According to r²SCAN, the neutral Ca self-interstitial in Ca₂SnBiO₆ (calcium tin bismuth oxide) in No. 146 (supercell of 30 atoms) (remark: doubtful: the average over energy may be far from the value at the Fermi level itself, and can even change the other way) has a mean density of states in a window of roughly ±0.4 eV centred on EF of 0.091 states/eV per atom.